First-principles data

Q: What does r2SCAN give for Al_Ga point defect close to the interface of amorphous Al₂O₃ on amorphous InGaZnO₄ (0.4 Å from interface 1 in a-InGaZnO₄, coordinated by 4 O) (remark: one site in one model; shallow levels aren't counted)?
A: The stable charge state across the a-InGaZnO₄ band gap is 0.00 e.

Task: estimate the HISS result for defect complex of Sn_Ga and H near the interface of amorphous HfO₂ on amorphous InGaZnO₄ (at a depth of 2.4 Å in amorphous InGaZnO₄ from interface 2) (remark: one site in one model; shallow levels aren't counted).
Answer: stable charge state across the a-InGaZnO₄ band gap 2 e